Sn$_{4}$Si$_{9}$C (space group Cm, #8) was studied in AM05, where its volume equals 21.4 Å^3/atom.